diamond cubic elemental silicon, point defect Mn_i, charge +1, spin 2, about C3v symmetry, nucleus: Si with 4 Si at 2.36 to 2.41 Å and 1 Mn at 2.73 Å, 2.73 Å from the atom with the most spin, mean of 3 alike by PBEsol on HSE06 geometries (remark: the isotropic part lacks core polarization) => A_iso(²⁹Si) -2.41 MHz, silicon-29 dipolar hyperfine coupling constant (A∥ − A_iso)/2 -1.88 MHz
4H-SiC [P63mc], Cr on Si's site, 4H polytype, charge +1, spin 1/2, on the hexagonal site of Si, about C1 symmetry, nucleus: Si with 4 C at 1.88 to 1.91 Å, 3.1 Å from the atom with the most spin, mean of 3 alike by DD-PBE0 on HSE06 geometries (remark: the isotropic part lacks core polarization) => A_iso(²⁹Si) -15.8 MHz, silicon-29 dipolar hyperfine coupling constant (A∥ − A_iso)/2 -1.02 MHz
β-Si3N4 [P63/m], Al on Si's site next to C on Si's site, charge 0, spin 1/2, about C1 symmetry, nucleus: Si with 4 N at 1.72 to 1.74 Å, 1.72 Å from the atom with the most spin, the lower in isotropic coupling's size of 2 such by r2SCAN on HSE06 geometries (remark: the isotropic part lacks core polarization) => A_iso(²⁹Si) 29.8 MHz, silicon-29 dipolar hyperfine coupling constant (A∥ − A_iso)/2 -0.81 MHz
low quartz (silicon(IV) oxide), point defect V_O, charge -1, spin 1/2, about C1 symmetry, nucleus: Si with 3 O at 1.66 to 1.70 Å and 1 Si at 2.43 Å, 2.43 Å from the atom with the most spin by hybrid DFT (HSE06) (remark: a lower, rearranged state exists; the isotropic part lacks core polarization) => A_iso(²⁹Si) -603 MHz, silicon-29 dipolar hyperfine coupling constant (A∥ − A_iso)/2 -26.4 MHz
sinoite (disilicon dinitride oxide), point defect Cu_Si, charge +1, spin 2, about C1 symmetry, nucleus: Si with 1 O at 1.61 Å and 3 N at 1.70 to 1.76 Å, 3.0 Å from the atom with the most spin by PBEsol on HSE06 geometries (remark: the isotropic part lacks core polarization) => A_iso(²⁹Si) 5.65 MHz, silicon-29 dipolar hyperfine coupling constant (A∥ − A_iso)/2 0.23 MHz